DFT results

Calculations on CH2CHC adsorbed on η2-CuAl(001) terminated by Al and Cu (axes b < c < a) with rev-vdW-DF2 yield a shortest C–Al bond length between adsorbate and surface of 1.92 angstrom, a shortest C–Cu bond length between adsorbate and surface of 2.06 angstrom, a length of the longest C-C bond within the adsorbed species of 1.51 angstrom and a longest intra-adsorbate C-H bond length of 1.11 angstrom.
With rev-vdW-DF2, we obtain for CH3CHCH2N(CH3)CH3 on Al-terminated Ni2Al3(10-11) a shortest C–Al bond length between adsorbate and surface of 2.05 angstrom, a shortest N–Al bond length between adsorbate and surface of 2.16 angstrom, a length of the longest C-C bond within the adsorbed species of 1.53 angstrom and a longest intra-adsorbate C-N bond length of 1.50 angstrom.
Calculations on cyclo[CCHCHCHCH] adsorbed on Al-terminated RuAl(100) precovered with 3.7 I per nm² (lateral cell area: 1.07 nm²) with rev-vdW-DF2 yield a shortest C–Al bond length between adsorbate and surface of 2.02 angstrom, a length of the longest C-C bond within the adsorbed species of 1.45 angstrom and a longest intra-adsorbate C-H bond length of 1.10 angstrom.